At the DFT (PBEsol) level, pyrite-type ruthenium oxide shows a μ_spin(Ru) of 0.00 μ_B.

According to MS2, CsCl-type RuGa has a μ_spin(Ru) of 0.00 μ_B.

At the HSE06+D3 level, layered perovskite Sr2RuO4 (space group I4/mmm) shows a μ_spin(Ru) of 0.99 μ_B.